{"compound": "CrCuRbF₆", "space_group": "C2", "method": "r2SCAN+U", "ρ_calc [g/cc]": 3.88}
{"compound": "Sn₂ScY₃", "space_group": "Ibam", "method": "DFT-r2SCAN", "N(E_F) with SOC [per eV per atom]": 0.61}